First-principles data

We ran r2SCAN+D3(BJ) on ordered Mg0.5Hg0.5S [P3m1, No. 156] and found that its V/N is 24.0 Å^3/atom.